Calculated properties

crystal & space group & theory & elastic Debye temperature [K] \\
\hline
Zr2ZnN & Cmcm & DFT (r2SCAN) & 487.4 \\
Pb₃ZnSe₂Te₂ & Pmm2 & DFT (r2SCAN) & 164.3 \\
In₃GaN₃Sb & Amm2 & DFT (PBEsol) & 270.3 \\
Mo4CrW5Co2 & C2/m & DFT (PBEsol) & 350.2 \\
Mg2NbO3 & C2/m & MACE-MPA-0 (machine-learned potential) & 569.9 \\
AuZn5 & P-62m & PET-MAD-S 1.6 (machine-learned potential) & 258.0 \\
Au₃TaS₃Te & R3m & DFT (r2SCAN) & 169.3 \\
Ni4Ag3In3 & P2/m & DFT (PBEsol) & 249.3 \\